| compound | case | functional | remark | quadrupole coupling C_Q of ¹⁷O [MHz] |
|---|---|---|---|---|
| a-InGaZnO<sub>4</sub> at a low density of 5.24 g/cm³ | O atom (bonded to 1 In, 1 Ga and 1 Zn; 3.26 Å from the defect) at an O vacancy holding one H (charge +1; as H on metal; the missing O was bonded to 1 Ga and 2 Zn; nearest metals Ga at 1.9 Å, Zn at 2.1 Å, Zn at 2.2 Å, Zn at 3.0 Å and Ga at 3.0 Å) | LAK on r2SCAN geometries | such values missed their lab check; a learned potential made the glass; includes a lasting rearrangement of the glass | 3.78 |
| non-crystalline In–Ga–Zn oxide with [In]:[Ga]:[Zn] = 2:1:2 | O atom (bonded to 1 In, 1 Ga and 2 Zn at 1.95 to 2.16 Å), defect-free, quenched sample 4 | HSE06 on r2SCAN geometries | such values missed their lab check; a learned potential made the glass; the sign means little, as η is near 1 | -1.69 |